InAl2B2As5 in P1, no. 1, P1 atomic arrangement with 50% mixed pairs
functional: MN15
remark: doubtful: it includes the strain energy of another functional's geometry
energy relative to the Cm order with 37% unlike pairs: 11.59 meV/atom

MgCd3ZnS3Se2 in Cm, no. 8, Cm atomic arrangement with 42% mixed pairs
functional: WC
remark: doubtful: it includes the strain energy of another functional's geometry
energy relative to the Cm order with 37% unlike pairs: -9.021 meV/atom

Fr5BrClI3 in P1, P1 order with 40% unlike pairs
functional: DFT (PBEsol)
energy relative to the Cm order with 37% unlike pairs: 0.040 meV/atom